[PBEsol + Landauer transport] Zn at the Σ7 (321)[-111] symmetric tilt grain boundary in bcc Mo, substituting for Mo, 2.69 solute atoms per nm² (remark: the same calculation in r2SCAN missed its lab check on pure metals' clean boundaries; may not be converged): added area-specific resistance vs. the undoped boundary = 0.242 fΩ m², specific resistance (resistance × area) = 0.981 fΩ m², average reflection probability R = 54.7 %, Landauer conductance per unit area = 0.5579 ×10¹⁵ S/m²
[rev-vdW-DF2] 3-atom Ti cluster on the bare m-HfO₂(-111) surface, not reacted with the substrate (remark: the same calculation in r2SCAN+rVV10 missed its lab check): E_upright/heaped − E_flat = 1.60 eV
[optB88-vdW on rev-vdW-DF2 geometries] clean Rh(111) single-crystal surface, ordered monolayer of the alkyne C8H6 (R-C≡CH → RCC* + ½ H2, R = phenyl), molecular coverage 4.02 nm⁻², 2 per periodic cell (remark: not checked against measurements; noisy by about 0.05 eV): work function Φ of the uncoated substrate = 5.45 eV
[r2SCAN-D4//ωB97X-D3(BJ)] gas-phase H₂S oxidative addition at the rhodium center of [Rh(acac)(CO)] affording [RhH(acac)(SH)(CO)], acac: acetylacetonate (remark: the same calculation in ωB97M-V missed its lab check on transition metals' reaction enthalpies): reaction enthalpy ΔHr (298 K) = -143.1 kJ/mol
[r2SCAN on HSE06 geometries] wurtzite ZnO, silicon substituting for zinc complexed with silver substituting for zinc, charge +2, spin 1/2, about C1 symmetry, nucleus: O with 3 Zn at 1.95 to 2.00 Å and 1 Ag at 2.13 Å, 2.13 Å from the atom with the most spin: ¹⁷O quadrupole coupling constant = -3.46 MHz, atomic spin population (Voronoi partitioning) = 0.215 electrons
[r2SCAN+rVV10] tetragonal (P4mm) PbTiO₃(001) sandwiched between short-circuited Cu(001) electrodes, 16-cation-plane film, TiO₂-terminated at the bottom and PbO-terminated at the top, Cu (fcc) strained to the film in-plane lattice, sharp interfaces, single domain, polarization up, toward the top electrode (remark: not checked against measurements): mean bulk cation–anion polar displacement along the out-of-plane direction = 0.41 Å
[PBE0-D3(BJ)//ωB97X-D3(BJ)] gas-phase reaction Mo(MeCp)(CO)(NO) + C6H5OH → MoH(OC6H5)(MeCp)(CO)(NO), second reactant: a molecular model of a phenolic hydroxyl; surface modeled: an oxidised carbon mask, or a resist (remark: not checked against measurements): enthalpy of activation at 298 K (singlet pathway, from separated reactants) = -26.3 kJ/mol
[ωB97M-V/SMD//B3LYP-D4] aqueous Ge-O scission with F⁻ as the etching species (Ge(OH)₃-OGe(OH)₃ cluster for GeO₂), with 6 extra explicit water molecules and 1 M etchant, via an associative route (remark: this method missed its lab check): Gibbs energy of activation at 25 °C taken as the largest increase from the reactants or any preceding minimum = 57.4 kJ/mol, common logarithm of the transition-state theory (TST) rate per bond per second in 1 molar etchant at 25 °C = 2.7, log10 of the dilute-limit bimolecular TST rate constant per bond in M⁻¹ s⁻¹ at 25 °C = 6.5
[LAK on r2SCAN geometries] amorphous In-Zn oxide (In:Zn = 1:3), O atom (bonded to 1 In and 3 Zn; 3.56 Å from the defect) at an O vacancy (charge +2; the missing O was bonded to 1 In and 4 Zn; nearest metals Zn at 2.0 Å, Zn at 2.1 Å, Zn at 2.3 Å, In at 2.4 Å and Zn at 3.0 Å) (remark: such values missed their lab check; a learned potential made the glass; includes a lasting rearrangement of the glass): ¹⁷O quadrupole coupling C_Q (eQV_zz/h) = 2.74 MHz
[DFT-PBEsol] vacancy-compensated Ga-doped Pca2₁ ZrO₂, Ga on 6.25% of cation sites and vacancies on 1.56% of O sites, uniform switching with polar-spacer interchange, (111) film, ε_biax = -1%, one quasirandom Zr₃₀Ga₂O₆₃ cell (remark: not checked against measurements; the polar phase is strongly distorted): ΔEsw (switching barrier) = 21.1 meV per formula unit, reaction energy of polarization switching, E_final − E_initial, without dopant rearrangement = 16.8 meV per formula unit, spontaneous polarisation along c, taken as half the switched charge = 39.4 μC/cm2
[hybrid DFT (HSE06)] silicon dangling bond with two Si neighbors and one O neighbor, near the interface between Si(001) and Al₂O₃, 0.6 Å into the Si from interface 2, the lower (001) face of Si against Al2O3, total charge 0, reaction: Si• + HF → Si-F + H (remark: one path at one site in one model; the released atom ends up bonded, not free; an end point may not be fully relaxed; the path dips below its start; not checked against measurements): energy of the initial state with respect to the neutral dangling bond plus free HF = -0.07 eV
[r2SCAN on HSE06 geometries] alpha-GaN, manganese substituting for gallium complexed with boron substituting for gallium, charge +2, spin 1, about Cs symmetry, nucleus: Ga with 4 N at 1.93 to 2.02 Å, 3.2 Å from the atom with the most spin, mean of 2 alike (remark: the isotropic part lacks core polarization; in a test radical the isotropic part was over 25% off the all-electron value): isotropic hf interaction constant a of ⁶⁹Ga = 21.6 MHz, ⁶⁹Ga anisotropic hyperfine parameter b (A∥ = a + 2b) = 1.70 MHz
[HSE06 on r2SCAN geometries] Ta-substituted InGaZnO₄ (R3m, 11.1% of the Ga sublattice, 1.4×10²¹ cm⁻³), crystalline, separate Ga and Zn layers, periodic dopants (q = 0, site sym. m), undoped r2SCAN cell, w/o SOC (remark: not checked against measurements; another form is close in energy, and other methods may prefer it): number of free electrons donated by each dopant atom = 2
[r2SCAN on r2SCAN+rVV10 geometries] unsupported (010) nanosheet comprising 6 cationic layers of orthorhombic Pbcn-ZrO₂, indexed with a = 5.0 Å, b = 5.6 Å, c = 5.2 Å, coverage of 2 H₂O per 26 Å² on each surface (remark: not checked against measurements): parent-crystal ΔE vs. bulk monoclinic (P21/c) = 125.9 meV per cation
[HSE06-D3(BJ)//r2SCAN+rVV10] fluorinated (110)-oriented rutile SnO₂ with a surface fluorine concentration of 9.3 atoms nm⁻², reaction Sn* + 4 F* + 4 SiI4(g) → Sn vacancy + SnI4(g) + 4 SiFI3(g) at a top Sn atom (originally bonded to 5 O and 1 F), 1.29 nm² slab cell (remark: r2SCAN+rVV10 missed its lab check on which materials etch; sensitive to the slab's thickness): energy of the overall reaction per atom removed = 1.11 eV
[DFT (r2SCAN)] a-In–Ga–Zn–O with cation ratio In:Ga:Zn = 1:4:1, O atom (bonded to 1 Ga and 3 Zn; 2.85 Å from the defect) at interstitial H (charge -1; as a hydroxyl; nearest metals Ga at 2.4 Å, Ga at 2.5 Å, Ga at 2.6 Å, Ga at 3.0 Å and In at 3.1 Å) (remark: such values missed their lab check; a learned potential made the glass; metals trap two of the electrons, and in HSE06 such forms are almost never as stable as charge +1): ¹⁷O quadrupole coupling C_Q (eQV_zz/h) = -3.59 MHz, electric field gradient asymmetry parameter = 0.74
[HISS] w-AlN, phosphorus substituting for nitrogen, spin-polarized, total moment 1 μB at charge state +3 and 0 μB at charge state +2 (remark: the same atoms are lower as another defect; such values missed their lab check): luminescence band width at 0 K for capture of an electron by the defect with charge +3 = 0.61 eV
[finite-field PBEsol] Si(100)-(2×1):H with one H bonded to each Si of every dimer, those unreacted Si-H bonds that were held in place (4 per cell) around the step Si-H* + Mo(NtBu)2(NMe2)2 → Si-Mo(NtBu)2(NMe2)* + HNMe2, 1.2 nm² per periodic cell (remark: not checked against measurements; each bond is taken as a local mode): total IR intensity of their stretching modes before the reaction step (electric field normal to the surface) = 55 km/mol
[hybrid DFT (HSE06)] interstitial O near the a-HfO₂/a-In₂O₃ interface, at a depth of 2.3 Å in amorphous In₂O₃ from interface 2, bonded to 1 In + 1 O for q = +2 and to 3 In for q = -2 (remark: one site in one model; one charge is only metastable; the glass itself may hold the carrier; the defect moves or rebonds away from this site; not converged with the cell's size; its depth differs with its charge; this method missed its lab check): E(0/-1) − EV, with EV of amorphous In₂O₃ = 2.27 eV, conduction band minimum of amorphous In₂O₃ minus the (0/-1) charge transition level = -0.23 eV, E(0/-1) − EV, with EV of amorphous HfO₂ = 2.30 eV, conduction band minimum of amorphous HfO₂ minus the (0/-1) charge transition level = 3.25 eV
[optB88-vdW//rev-vdW-DF2] loss of one F atom from adsorbed AlCl₂F to the surface, forming AlCl₂* and F*, on Al-terminated Ni₂Al₃(10-11) (remark: the same calculation in rev-vdW-DF2 missed its lab check): activation energy from the adsorbed reactant = 0.60 eV, transition-state energy referenced to the vapour-phase reactant = -2.07 eV
[r2SCAN+rVV10] octafluorocyclobutane adsorbed on fluorinated anatase TiO2(101), with 5.2 terminal F and 5.2 bridging F per nm², coverage 0.86 × 10¹⁴ cm⁻², molecular state: surface deformation energy = 0.02 eV, energy cost of distorting the adsorbate from its free geometry to its adsorbed geometry = 0.00 eV, interaction energy between the distorted adsorbate and distorted surface = -0.41 eV, Ec^nl contribution to E_ads = -0.30 eV
[rev-vdW-DF2] TiCpCl3 adsorbed on Al-terminated Al3Ti(110) precovered with 8.6 Cl per nm², 1.4 nm² cell (remark: this method missed its lab check on clean surfaces; the surface itself rearranges; an adsorbed state may be short-lived; may include a further rebuilding of the surface; the layer is metastable): adsorption energy E_ads (negative = bound) = -0.55 eV
[hybrid DFT (HSE06)] interstitial H near the a-Al₂O₃/a-SiO₂ interface, depth of 3.6 Å in amorphous SiO₂ from interface 1, 1 O neighbor(s) in charge state +1, 1 Si neighbor(s) in charge state -1 (remark: one site in one model; its depth differs with its charge): net spin magnetic moment in charge state +1 = 0.00 μ_B, minimum bond length at the H atom (H–O bond), charge state +1 = 0.994 Å, IAO charge of the H atom, charge state +1 = 0.40 e
[ωB97M-V/SMD//B3LYP-D4] Hf-O bond cleavage in the Hf(OH)₃-OY(OH)₂(H₂O) cluster model of doped or mixed HfO₂ by HCl in aqueous solution, with 3 extra waters treated explicitly, 1 mol L⁻¹ preassembled etchant, metal first coordinates the incoming group (remark: this method missed its lab check; the change with temperature is unreliable; the metal has fewer neighbors than in many solids, so may react far more easily than its film; the metal may hold too few waters; ωB97M-V's barriers on metals are below measured ones; forms with a further bridge, which can be much lower, were left out): Gibbs energy of activation at 80 °C taken as the largest increase from the reactants or any preceding minimum = 64.0 kJ/mol, log10 of the reaction rate per bond in 1/s from the Eyring equation at 80 °C with the preassociated etchant complex at 1 M = 3.4